scalar-relativistic r2SCAN predicts that an isolated K⁰–Tl⁰ atom pair (zero of energy at infinitely separated atoms, lowest electronic state obtained) (remark: not checked against measurements; lacks spin-orbit coupling, which matters here) has an interaction potential at an internuclear distance of 2.8 Å of -0.129 eV and an interaction potential at an internuclear distance of 3 Å of -0.417 eV.